Relaxed structures from a DFT study of O on S's site next to Ti on Mo's site in MoS2 (P63/mmc); 2H polytype, at the measured lattice

They can include metastable forms, forms that only their symmetry keeps from distorting, and reference structures, such as a clean host or a free molecule. Many lattices were held, and may come from another functional. Learned potentials proposed many of the starting structures, and made any amorphous part.

A supercell with the defect (23 Mo, 1 O, 47 S and 1 Ti atoms, charge -1, net moment 1 μB), relaxed in r2SCAN:
72
Lattice="0 10.9777 0 9.507 -5.4889 0 -3.169 0 -12.324" pbc="T T T"
S 3.152 -1.808 -10.788
S 6.343 -1.84 -10.811
S -1.511 0.91 -10.793
S 4.671 0.909 -10.792
S 0.025 3.614 -10.791
S 3.135 3.613 -10.79
S 6.325 3.649 -10.811
S -1.608 6.39 -10.813
S 1.581 6.402 -10.802
S 4.77 6.39 -10.813
S 0.009 9.17 -10.788
O 1.58 0.914 -10.248
Mo 6.361 -3.671 -9.264
Mo 4.758 -0.923 -9.255
Mo 6.305 1.818 -9.264
Mo -1.586 4.557 -9.262
Mo 4.745 4.558 -9.262
Mo -0.026 7.306 -9.264
Mo 3.185 7.305 -9.264
Mo -1.599 10.055 -9.255
Ti 1.579 -0.811 -9.241
Mo 0.062 1.805 -9.201
Mo 3.097 1.805 -9.201
Mo 1.58 4.572 -9.244
S 3.164 -1.836 -7.724
S 6.343 -1.843 -7.71
S -1.569 0.913 -7.701
S 4.73 0.912 -7.701
S 6.324 3.646 -7.71
S -0.009 3.657 -7.694
S 3.17 3.658 -7.694
S -1.608 6.393 -7.718
S 1.581 6.42 -7.716
S 4.769 6.393 -7.718
S -0.003 9.142 -7.724
S 1.58 0.927 -7.55
S 6.339 -3.652 -4.626
S 1.586 -0.91 -4.624
S 4.754 -0.91 -4.63
S 7.924 -0.907 -4.626
S -0.001 1.838 -4.623
S 3.17 1.838 -4.626
S 6.341 1.837 -4.63
S 1.585 4.581 -4.626
S 4.755 4.582 -4.627
S 7.925 4.581 -4.627
S 0.001 7.327 -4.627
S 3.17 7.327 -4.627
Mo 7.923 -4.566 -3.07
Mo 3.172 -1.821 -3.071
Mo 6.339 -1.821 -3.072
Mo 1.588 0.922 -3.071
Mo 4.756 0.922 -3.077
Mo 7.923 0.923 -3.072
Mo 0.001 3.668 -3.07
Mo 3.172 3.666 -3.071
Mo 6.339 3.666 -3.073
Mo 1.586 6.412 -3.072
Mo 4.755 6.412 -3.072
Mo 0.002 9.156 -3.07
S 6.338 -3.65 -1.517
S 1.588 -0.907 -1.516
S 4.755 -0.903 -1.518
S 7.921 -0.907 -1.517
S 0.002 1.837 -1.517
S 3.175 1.835 -1.518
S 6.335 1.836 -1.519
S 1.587 4.582 -1.518
S 4.755 4.581 -1.518
S 7.922 4.581 -1.518
S 0 7.325 -1.517
S 3.17 7.327 -1.517

A supercell with the defect (23 Mo, 1 O, 47 S and 1 Ti atoms, charge -1, net moment 1 μB), relaxed in HSE06:
72
Lattice="0 10.9777 0 9.507 -5.4889 0 -3.169 0 -12.324" pbc="T T T"
S 3.16 -1.815 -10.774
S 6.344 -1.839 -10.796
S -1.514 0.912 -10.78
S 4.675 0.911 -10.779
S 0.025 3.616 -10.776
S 3.136 3.616 -10.776
S 6.325 3.649 -10.796
S -1.612 6.386 -10.798
S 1.581 6.403 -10.785
S 4.774 6.386 -10.798
S 0.002 9.163 -10.774
O 1.581 0.915 -10.243
Mo 6.361 -3.669 -9.264
Mo 4.76 -0.919 -9.256
Ti 1.58 -0.797 -9.251
Mo 6.306 1.82 -9.264
Mo -1.586 4.556 -9.262
Mo 4.746 4.556 -9.262
Mo -0.032 7.302 -9.265
Mo 3.193 7.302 -9.265
Mo -1.6 10.059 -9.257
Mo 0.059 1.806 -9.206
Mo 3.101 1.806 -9.205
Mo 1.58 4.571 -9.245
S 3.166 -1.836 -7.745
S 6.343 -1.843 -7.726
S -1.567 0.914 -7.719
S 4.728 0.914 -7.718
S 6.325 3.646 -7.726
S -0.008 3.655 -7.711
S 3.17 3.655 -7.711
S -1.611 6.39 -7.734
S 1.581 6.421 -7.734
S 4.773 6.39 -7.733
S -0.005 9.141 -7.745
S 1.581 0.93 -7.569
S 6.338 -3.652 -4.608
S 1.585 -0.909 -4.607
S 4.754 -0.909 -4.611
S 7.923 -0.907 -4.608
S -0.001 1.838 -4.605
S 3.17 1.838 -4.608
S 6.34 1.837 -4.611
S 1.585 4.582 -4.607
S 4.754 4.582 -4.608
S 7.924 4.581 -4.608
S 0 7.327 -4.608
S 3.17 7.327 -4.609
Mo 7.923 -4.566 -3.069
Mo 3.171 -1.822 -3.07
Mo 6.338 -1.821 -3.07
Mo 1.587 0.922 -3.07
Mo 4.756 0.922 -3.075
Mo 7.923 0.923 -3.07
Mo 0 3.667 -3.068
Mo 3.171 3.666 -3.07
Mo 6.339 3.666 -3.071
Mo 1.586 6.412 -3.07
Mo 4.754 6.411 -3.07
Mo 0.002 9.156 -3.069
S 6.338 -3.65 -1.532
S 1.587 -0.907 -1.531
S 4.755 -0.904 -1.532
S 7.921 -0.907 -1.531
S 0.001 1.837 -1.531
S 3.174 1.835 -1.533
S 6.335 1.836 -1.533
S 1.586 4.582 -1.533
S 4.755 4.581 -1.532
S 7.922 4.581 -1.532
S 0 7.326 -1.532
S 3.17 7.327 -1.532

A supercell with the defect (23 Mo, 1 O, 47 S and 1 Ti atoms, charge -1, net moment 1 μB), relaxed in PBEsol:
72
Lattice="0 10.9777 0 9.507 -5.4889 0 -3.169 0 -12.324" pbc="T T T"
S 3.153 -1.814 -10.784
S 6.342 -1.844 -10.806
S -1.515 0.906 -10.787
S 4.673 0.906 -10.786
S 0.022 3.616 -10.785
S 3.137 3.615 -10.785
S 6.324 3.645 -10.807
S -1.608 6.387 -10.807
S 1.58 6.399 -10.798
S 4.768 6.387 -10.808
S 0.006 9.164 -10.784
O 1.58 0.915 -10.244
Mo 6.36 -3.675 -9.263
Mo 4.758 -0.929 -9.254
Mo 6.305 1.814 -9.263
Mo -1.587 4.555 -9.26
Mo 4.744 4.555 -9.261
Mo -0.024 7.303 -9.262
Mo 3.182 7.303 -9.262
Mo -1.601 10.049 -9.254
Ti 1.579 -0.819 -9.239
Mo 0.064 1.803 -9.203
Mo 3.093 1.803 -9.202
Mo 1.579 4.571 -9.243
S 3.162 -1.838 -7.725
S 6.343 -1.848 -7.712
S -1.568 0.908 -7.707
S 4.727 0.908 -7.706
S 6.323 3.641 -7.713
S -0.009 3.653 -7.698
S 3.169 3.654 -7.698
S -1.608 6.391 -7.721
S 1.58 6.417 -7.717
S 4.768 6.39 -7.721
S -0.003 9.14 -7.725
S 1.579 0.925 -7.552
S 6.34 -3.65 -4.623
S 1.586 -0.906 -4.623
S 4.755 -0.907 -4.629
S 7.925 -0.904 -4.624
S 0 1.841 -4.622
S 3.17 1.841 -4.626
S 6.342 1.841 -4.628
S 1.585 4.585 -4.623
S 4.755 4.585 -4.624
S 7.926 4.585 -4.624
S 0.002 7.331 -4.623
S 3.171 7.329 -4.624
Mo 7.925 -4.563 -3.071
Mo 3.172 -1.818 -3.073
Mo 6.34 -1.818 -3.074
Mo 1.588 0.926 -3.073
Mo 4.757 0.925 -3.08
Mo 7.925 0.926 -3.073
Mo 0.002 3.671 -3.07
Mo 3.172 3.67 -3.073
Mo 6.34 3.67 -3.074
Mo 1.587 6.416 -3.072
Mo 4.756 6.415 -3.072
Mo 0.003 9.159 -3.07
S 6.339 -3.646 -1.521
S 1.589 -0.903 -1.52
S 4.756 -0.901 -1.525
S 7.921 -0.903 -1.52
S 0.003 1.84 -1.521
S 3.175 1.839 -1.525
S 6.337 1.84 -1.525
S 1.587 4.585 -1.522
S 4.756 4.584 -1.521
S 7.923 4.584 -1.521
S 0.001 7.329 -1.52
S 3.171 7.331 -1.52

A supercell with the defect (23 Mo, 1 O, 47 S and 1 Ti atoms, charge -1, net moment 1 μB), relaxed in RPBE:
72
Lattice="0 10.9777 0 9.507 -5.4889 0 -3.169 0 -12.324" pbc="T T T"
S 3.156 -1.813 -10.803
S 6.344 -1.842 -10.824
S -1.515 0.908 -10.807
S 4.675 0.907 -10.807
S 0.023 3.617 -10.805
S 3.137 3.617 -10.805
S 6.324 3.647 -10.824
S -1.608 6.389 -10.826
S 1.581 6.402 -10.816
S 4.769 6.389 -10.826
S 0.005 9.165 -10.804
O 1.581 0.915 -10.279
Mo 6.36 -3.673 -9.265
Mo 4.759 -0.927 -9.256
Mo 6.306 1.816 -9.265
Mo -1.585 4.557 -9.262
Mo 4.744 4.557 -9.262
Mo -0.025 7.304 -9.264
Mo 3.185 7.304 -9.264
Mo -1.6 10.051 -9.256
Ti 1.58 -0.822 -9.244
Mo 0.06 1.806 -9.208
Mo 3.099 1.806 -9.207
Mo 1.58 4.572 -9.246
S 3.165 -1.838 -7.711
S 6.344 -1.846 -7.697
S -1.568 0.91 -7.692
S 4.729 0.91 -7.691
S 6.324 3.644 -7.698
S -0.008 3.655 -7.684
S 3.169 3.656 -7.684
S -1.607 6.392 -7.705
S 1.581 6.419 -7.702
S 4.769 6.392 -7.705
S -0.004 9.14 -7.712
S 1.58 0.926 -7.549
S 6.339 -3.65 -4.637
S 1.586 -0.907 -4.635
S 4.754 -0.907 -4.641
S 7.923 -0.906 -4.637
S 0 1.839 -4.634
S 3.17 1.839 -4.637
S 6.34 1.839 -4.64
S 1.585 4.583 -4.637
S 4.754 4.583 -4.638
S 7.924 4.583 -4.638
S 0 7.329 -4.638
S 3.17 7.329 -4.638
Mo 7.923 -4.564 -3.069
Mo 3.172 -1.819 -3.069
Mo 6.338 -1.819 -3.07
Mo 1.588 0.924 -3.069
Mo 4.756 0.924 -3.074
Mo 7.923 0.925 -3.069
Mo 0.001 3.67 -3.068
Mo 3.172 3.668 -3.069
Mo 6.339 3.668 -3.07
Mo 1.586 6.414 -3.07
Mo 4.755 6.413 -3.07
Mo 0.002 9.158 -3.069
S 6.338 -3.648 -1.503
S 1.588 -0.906 -1.501
S 4.755 -0.901 -1.501
S 7.921 -0.905 -1.502
S 0.001 1.838 -1.502
S 3.175 1.836 -1.501
S 6.335 1.837 -1.502
S 1.586 4.584 -1.504
S 4.755 4.583 -1.503
S 7.922 4.583 -1.503
S 0 7.327 -1.502
S 3.17 7.329 -1.503
